With r²SCAN+D3(BJ), we obtain for a free-standing 2D crystal of monoclinic Mo2Se4Te2W (space group Cm, No. 8) (layer count 2) a m_e* of 0.52 m_0.
Calculations on MgBeGe2P3Sb (space group P1) with HSE06 yield a m_e* of 0.24 m_0.
Calculations on a free-standing 2D crystal of tetragonal ClLiO2 (space group P42/ncm, No. 138) (1L) with MVS yield a m_e* of 1.24 m_0.
With rev-vdW-DF2, we obtain for a sheet of AsP5 (space group Cm) (1 layer) a m_e* of 0.18 m_0.
Calculations on InAl4P3Sb2 (space group R3m) with SOGGA (remark: doubtful) yield a m_e* of 0.36 m_0.
Calculations on orthorhombic Cd2SSe (space group Pmc21, No. 26) with mBJ yield a m_e* of 0.21 m_0.
With r²SCAN+D3(BJ), we obtain for monoclinic Ga5InS3Se2Te (space group Cm, No. 8) a m_e* of 0.19 m_0.
With r2SCAN, we obtain for BeZn3Te2S2 (space group Cmm2) a m_e* of 0.24 m_0.
With r²SCAN+D3(BJ), we obtain for tetragonal In2PSb (space group I-42d, No. 122) a m_e* of 0.04 m_0.
With r²SCAN+D3(BJ), we obtain for rhombohedral Ba3O3S2Si (space group R3m, No. 160) (remark: doubtful) a m_e* of 1.20 m_0.
Calculations on Hg2Zn8S2Te7Se (space group C2) with r2SCAN yield a m_e* of 0.10 m_0.
With rev-vdW-DF2, we obtain for a free-standing 2D crystal of trigonal AsClSe (space group P3m1, No. 156) (1L) a m_e* of 0.20 m_0.
With LDA, we obtain for MgAg2SiTe4 (space group I-42m) a m_e* of 0.07 m_0.
With PBEsol, we obtain for monoclinic Hg2Mg2S3Se (space group Pm, No. 6) a m_e* of 0.13 m_0.
With WC, we obtain for Cd3Zn2Te3Se2 (space group Cm) a m_e* of 0.06 m_0.
With r²SCAN+D3(BJ)-ATM, we obtain for orthorhombic MgS2SeZn2 (space group Imm2, No. 44) a m_e* of 0.20 m_0.
Calculations on trigonal CaCl6SbTl (space group P312, No. 149) with r2SCAN (remark: doubtful) yield a m_e* of 1.22 m_0.
With HSE06, we obtain for tetragonal Ga2GeTe4 (space group I-4, No. 82) a m_e* of 0.44 m_0.
Calculations on monoclinic AgAsLi2S3Se (space group Cm, No. 8) with PBEsol (remark: doubtful) yield a m_e* of 0.42 m_0.
With HSE06, we obtain for Rb2ReI6 (space group Fm-3m) (remark: not the ground state) a m_e* of 1.05 m_0.
With PBEsol, we obtain for orthorhombic AlCu2GaO4 (space group Imm2, No. 44) a m_e* of 0.55 m_0.
Calculations on monoclinic Br6CsK4Rb (space group C2/m, No. 12) with PBEsol yield a m_e* of 0.37 m_0.
With r2SCAN, we obtain for monoclinic Ge3O8Zr (space group P2, No. 3) a m_e* of 0.39 m_0.
Calculations on monoclinic Al4As2InSb3 (space group Cm, No. 8) with optB88-vdW yield a m_e* of 0.08 m_0.
Calculations on triclinic Al3GaGe4O14 (space group P1, No. 1) with PBEsol yield a m_e* of 0.36 m_0.
Calculations on tetragonal Al2Ca3O6 (space group I4/mmm, No. 139) with WC yield a m_e* of 0.55 m_0.
Calculations on orthorhombic Cd2Li3Rb3S6Zn (space group F222, No. 22) with PBEsol+D3 yield a m_e* of 0.24 m_0.
With HISS+SOC, we obtain for monoclinic AgLaSe3Sr (space group P21/m, No. 11) a m_e* of 0.46 m_0.
With HSE06, we obtain for orthorhombic HgMg2Se2Te (space group Cmc21, No. 36) (remark: doubtful) a m_e* of 0.17 m_0.
Calculations on rhombohedral BaF6Pb (space group R-3, No. 148) with r2SCAN yield a m_e* of 0.80 m_0.
With r²SCAN+rVV10, we obtain for Sn2GeZnO4 (space group Pm) a m_e* of 0.35 m_0.
With rev-vdW-DF2, we obtain for trigonal B2F2O3Pb (space group P31m, No. 157) a m_e* of 0.98 m_0.